DFT results

Task: estimate the r²SCAN+rVV10 result for a full inhibitor layer of butanethiol (bound by BuSH → C4H9S* + ½ H2) on H-covered Ru(0001) (1 ML, fcc sites) (surface cell area 1.57 nm², 4.4 molecules nm⁻²) (remark: some protons have moved; the full layer is unfavourable at 200 °C and 100 Pa; this layer may not form).
Answer: mean length of the S-Ru bonds to the surface 2.43 Å, mean Bader charge of a molecule's largest adsorbed fragment -0.16 e and change in the cell's dipole moment from the uninhibited surface (positive if its positive end points outward) 1.74 e Å

Q: What does transition-state theory on r²SCAN+rVV10 give for the reaction [C4H9S]* + AlMe2(OiPr) → Me* + [C4H9S]AlMe(OiPr) (AlMe2(OiPr) = isopropoxodimethylaluminium) at a full inhibitor layer of butanethiol (bound by BuSH → C4H9S* + ½ H2; 6.1 per nm²) on pristine W(110) (surface cell area 1.48 nm², p = 10 Pa) (remark: not checked against measurements; an inhibitor lifts off the surface, over an unknown barrier; from a constrained structure, not a true saddle; the final products' energy is unknown; with estimated vibrations)?
A: The log10 of the net rate per site in s⁻¹, ignoring competing reactions (150 °C) is -38.8, the log10 of the net rate per site in s⁻¹, ignoring competing reactions (250 °C) is -31.9 and the log10 of the net rate per site in s⁻¹, ignoring competing reactions (350 °C) is -27.2.